Computed values

* Fe7Ga3 in C2/m, (110) surface, 10.5 Å film: HSE06 (remark: doubtful) spin polarisation near the Fermi level -8.07 %
* (001)-oriented tetragonal FePt2 surface in No. 141, 5.7 Å thick film: HSE06 (remark: doubtful) spin polarisation near the Fermi level -42.52 %